Simulation summary

| crystal | system | method | remark | bond dissociation energy (BDE) at 0 K [eV] |
|---|---|---|---|---|
| gas-phase dissociation Hdmap → CH3CH(CH2)OH + NMe2 | parent molecule: 1-dimethylamino-2-propanol | PBE0-D3(BJ)//ωB97X-D3(BJ) | not checked against measurements | 3.29 |
| the gas-phase dissociation SnCl2(AsH3) → SnCl2 + AsH3 | - | PBE0-D3(BJ)//ωB97X-D3(BJ) | not checked against measurements | 0.40 |
| dissociation of WO₂I into WOI and O in the gas phase | - | CCSD(T)//ωB97X-D3(BJ) | not checked against measurements; some of this molecule's thresholds have a large triples correction | 7.12 |
| gas-phase dissociation GeCl2(OMe) → GeCl(OMe) + Cl | - | PBE0-D3(BJ)//ωB97X-D3(BJ) | not checked against measurements | 1.94 |
| gas-phase dissociation SbCl2(OEt) → SbCl2 + OEt | - | PBE0-D3(BJ)//ωB97X-D3(BJ) | not checked against measurements; a structure keeps a stray imaginary mode | 2.92 |
| the gas-phase dissociation Mo(CO)(NH3) → Mo(NH3) + CO | - | ωB97M-V//ωB97X-D3(BJ) | not checked against measurements; a ground state's spin is unsure | 1.19 |
| dissociation of NbOCl₃ into NbOCl₂ and Cl in the gas phase | - | ωB97M-V//ωB97X-D3(BJ) | not checked against measurements | 4.40 |
| dissociation of gaseous NiS into Ni and S atoms | - | CCSD(T)//ωB97X-D3(BJ) | not checked against measurements; some of this molecule's thresholds have a large triples correction | 3.47 |
| gas-phase dissociation SiH2(NEtMe) → SiH2 + NEtMe | - | r2SCAN-D4//ωB97X-D3(BJ) | not checked against measurements | 3.06 |
| reaction Sn(CF₃)(g) → Sn(g) + CF₃(g) | - | B2GP-PLYP-D3(BJ)//ωB97X-D3(BJ) | not checked against measurements; an atom's spin-orbit lowering may be too small | 2.27 |
| dissociation of H₃PO₄ into HOPO₂OH and H in the gas phase | parent molecule: phosphoric acid | CCSD(T)//ωB97X-D3(BJ) | not checked against measurements | 4.91 |
| gas-phase dissociation Mn(MeCp)(CO)2 → Mn(CO)2 + MeCp | - | ωB97M-V//ωB97X-D3(BJ) | not checked against measurements; a ground state's spin is unsure | 3.71 |
| gas-phase dissociation Ga(vinyl)3 → Ga(vinyl)2 + C2H3 | - | r2SCAN-D4//ωB97X-D3(BJ) | not checked against measurements | 3.38 |
| the gas-phase dissociation AlMe(NHMe) → Al(NHMe) + CH3 | - | PBE0-D3(BJ)//ωB97X-D3(BJ) | not checked against measurements | 1.78 |
| gas-phase dissociation Si(NEt2)(OMe)2 → Si(NEt2)(OMe) + OCH3 | - | B2GP-PLYP-D3(BJ)//ωB97X-D3(BJ) | not checked against measurements | 2.78 |
| dissociation of SbClBr into SbBr and Cl in the gas phase | - | B2GP-PLYP-D3(BJ)//ωB97X-D3(BJ) | not checked against measurements | 3.14 |
| dissociation of SiFClBr into SiFBr and Cl in the gas phase | - | r2SCAN-D4//ωB97X-D3(BJ) | not checked against measurements | 3.09 |
| gas-phase dissociation n-C5H12 → CH3CHCH2CH2CH3 + H | parent molecule: pentane | B2GP-PLYP-D3(BJ)//ωB97X-D3(BJ) | not checked against measurements | 4.08 |
| the gas-phase dissociation 4-MeC6H4NH2 → C7H8N (SMILES Cc1ccc([NH])cc1) + H | parent molecule: 4-methylaniline | CCSD(T)//ωB97X-D3(BJ) | not checked against measurements | 3.83 |
| gas-phase dissociation ZnH(OMe) → ZnH + OCH3 | - | r2SCAN-D4//ωB97X-D3(BJ) | not checked against measurements | 3.49 |
| dissociation of NbFCl into NbF and Cl in the gas phase | - | CCSD(T)//ωB97X-D3(BJ) | not checked against measurements | 5.19 |
| the gas-phase dissociation AlCl2(OH) → AlCl(OH) + Cl | - | B2GP-PLYP-D3(BJ)//ωB97X-D3(BJ) | not checked against measurements | 4.96 |
| gas-phase dissociation Te(OH)(OEt) → Te(OH) + OEt | - | ωB97M-V//ωB97X-D3(BJ) | not checked against measurements; a structure keeps a stray imaginary mode | 2.28 |
| the gas-phase dissociation SnH3I → SnH3 + I | - | PBE0-D3(BJ)//ωB97X-D3(BJ) | not checked against measurements | 2.78 |